Calculations on La<sub>2</sub>Rh<sub>2</sub>Sn in C2/c, No. 15 with r2SCAN yield a closest Rh–Rh contact distance of 2.70 Å, a shortest Rh–Sn bond length of 2.74 Å and a shortest La–Rh bond length of 2.94 Å.
Calculations on CoNi<sub>6</sub>Ga in P4/mmm, No. 123 with r2SCAN yield a shortest Co–Ni bond length of 2.46 Å, a closest Ni–Ni contact distance of 2.46 Å and a shortest Ni–Ga bond length of 2.48 Å.
With r2SCAN, we obtain for V<sub>2</sub>W in Fd-3m, No. 227 a closest V–V contact distance of 2.46 Å and a shortest V–W bond length of 2.89 Å.
With r2SCAN, we obtain for Y<sub>5</sub>Si<sub>2</sub>Bi in I4/mcm, No. 140 a shortest Y–Si bond length of 2.89 Å and a shortest Y–Bi bond length of 3.34 Å.
With r2SCAN, we obtain for Zn<sub>3</sub>Ga<sub>7</sub> in C2/m, No. 12 a closest Zn–Zn contact distance of 2.52 Å, a closest Ga–Ga contact distance of 2.60 Å and a shortest Zn–Ga bond length of 2.61 Å.
Calculations on Rb<sub>3</sub>Cu<sub>2</sub>NiCl<sub>9</sub> in P-3m1, No. 164 with r²SCAN+U yield a shortest Cu–Cl bond length of 2.42 Å, a shortest Ni–Cl bond length of 2.42 Å and a shortest Rb–Cl bond length of 3.43 Å.
Calculations on Ba2InReO6 in Fm-3m with r2SCAN yield a shortest Re–O bond length of 1.97 Å, a shortest In–O bond length of 2.15 Å and a shortest Ba–O bond length of 2.92 Å.
With r2SCAN, we obtain for HfZrAuZn in Amm2 a shortest Au–Zn bond length of 2.64 Å, a shortest Hf–Zn bond length of 2.84 Å and a shortest Zr–Zn bond length of 2.84 Å.
Calculations on MoRu<sub>3</sub> in P-6m2, No. 187 with r2SCAN yield a closest Ru–Ru contact distance of 2.64 Å and a shortest Mo–Ru bond length of 2.73 Å.
Calculations on MgCoNi in Amm2 with r2SCAN yield a closest Co–Co contact distance of 2.31 Å, a closest Ni–Ni contact distance of 2.36 Å, a shortest Co–Ni bond length of 2.38 Å and a shortest Mg–Ni bond length of 2.76 Å.
Calculations on Pa<sub>2</sub>CmO<sub>6</sub> in P-3m1, No. 164 with r2SCAN yield a shortest Pa–O bond length of 2.18 Å and a closest curium–oxygen separation of 2.43 Å.
Calculations on Ba<sub>12</sub>MgZn<sub>5</sub> in Immm, No. 71 with r2SCAN yield a closest Zn–Zn contact distance of 2.52 Å, a shortest Ba–Zn bond length of 3.44 Å and a shortest Ba–Mg bond length of 3.85 Å.